Computed values

According to HSE06, the Al_Si-v_N associate in beta-Si3N4 (lowest-energy configuration for each charge state) (remark: not checked against measurements) has a relaxation volume ΔV_rel of the -1 charge state, Fermi energy at the valence band edge of 1.8 Å3 and a relaxation volume ΔV_rel of the -1 charge state, Fermi energy at the conduction band edge of -0.4 Å3.
At the rev-vdW-DF2 level, IrF6(ads) on F-precovered Ir(111) with an F areal density of 9.7 × 10^14 cm⁻² (slab area 1.03 × 10⁻¹⁴ cm² per cell) shows a q_Bader(ads) of -0.68 e, a ΔΦ (after minus before adsorption) of 0.29 eV and a highest adsorbate normal-mode frequency (harmonic approximation) of 669 cm⁻¹.
At the r²SCAN level, Si substituting for Co at the coincidence interface of Si-terminated CoSi2(111) with bcc Ta(110) (most stable site, one antisite atom per 1.22 nm², matched at 5:8 surface cells, rotated by 24.7°, Ta strained by 0.5% and -1.5%) (remark: an idealized interface, with no sites tried inside the Ta) shows a distance from the Si antisite atom to the nearest other Si atom of 2.46 angstrom, a d_min(Si-Ta) at the antisite atom of 2.64 angstrom, a QTAIM charge of the Si antisite atom of -0.49 e and a Voronoi cell volume of the Si antisite atom of 14.6 Å3.
At the PBE0-D3(BJ)//ωB97X-D3(BJ) level, the dissociation of TaH2Cl3 into TaHCl3 and H in the gas phase (remark: not checked against measurements) shows a bond cleavage energy at 0 K of 2.50 eV.
According to LC-ωPBE-D3(BJ)/SMD//B3LYP-D4, the aqueous cleavage of the Si-F bond of SiH3-F by OH⁻ (3 further explicit waters, etchant at 1 mol/L, associative path) (remark: this method missed its lab check) has a G_rel of the reactant complex (RC) at 25 °C, with the infinitely separated reactants set to zero of 33.1 kJ mol⁻¹, a free energy of the adduct intermediate relative to the isolated reactants at 25 °C of -19.8 kJ mol⁻¹, a relative free energy of TS2 at 25 °C (Si-F cleavage, separated reactants taken as zero) of -5.4 kJ mol⁻¹ and a ΔG of the product complex vs. separated reactants (25 °C) of -32.2 kJ mol⁻¹.
According to r²SCAN on r²SCAN+rVV10 geometries, reacted BuSH (split into C4H9S (on Rh) and H (on Rh)) on bare Rh(111) (coverage 1.01 per nm²) (remark: other products may be lower) has a WF after adsorption of 4.09 eV.
According to ωB97M-V/SMD//B3LYP-D4 with no outer waters, the aqueous [VF4(H2O)2]⁻ ion (triplet state, octahedral geometry) has a highest occupied MO energy of -8.469 eV, a lowest virtual orbital energy εL (possibly a diffuse state) of 0.731 eV, a continuum solvation energy of -370.7 kJ mol⁻¹ and a dipole moment about the center of mass of 13.82 D.
At the ωB97M-V//ωB97X-D3(BJ) level, gaseous [NbCl5]2 (name: niobium pentachloride dimer) shows an E(cation, optimized) − E(cation, neutral geometry) of -1.25 eV and a ΔE for anion relaxation from the neutral equilibrium structure of -0.46 eV.
At the binary-encounter-Bethe (BEB) theory on Hartree-Fock orbitals with an ωB97M-V threshold level, gaseous SeO2F (name: fluorodioxoselenium) (remark: not checked against measurements; its ionization threshold is unsure) shows a total ionization cross section at an incident electron energy of 100 eV of 6.07 Å², a total ionization cross section at an incident electron energy of 200 eV of 5.39 Å², a total ionization cross section at an incident electron energy of 500 eV of 3.45 Å² and a total ionization cross section at an incident electron energy of 1000 eV of 2.17 Å².
At the PBE0-D3(BJ)//ωB97X-D3(BJ) level, the reactant complex of the gas-phase abstraction WF5 + H → WF4 + HF (singlet) (remark: not checked against measurements; strong spin-orbit coupling is left out) shows an enthalpy relative to the separated reactants at 298 K of -197.9 kJ mol⁻¹.
According to transition-state theory on optB88-vdW//r²SCAN+rVV10, SiH2Cl2 adsorbed on bare Si0.5Ge0.5(100) slab whose surface dimers are buckled with p(2×2) periodicity (1.22 nm² slab cell, gas phase at 10 Pa) (remark: not checked against measurements; a lower, reacted state exists; one random arrangement of the alloy) has a log10 of the equilibrium fractional coverage by the intact molecule at 250 °C, ignoring reactions of -7.4.
At the r²SCAN-D4//ωB97X-D3(BJ) level, the gas-phase reaction HfI4 + cyclo[NHSiH2NHSiH2] → Hf(NHSiH2NHSiH2I)I3 (second reactant: a molecular model of a silazane ring of two Si; surface modeled: silicon nitride) (remark: not checked against measurements; the new group bends back onto the metal, which a surface may not allow; a structure keeps a stray imaginary mode) shows a H(products) − H(reactants) at 298 K of -95.0 kJ mol⁻¹.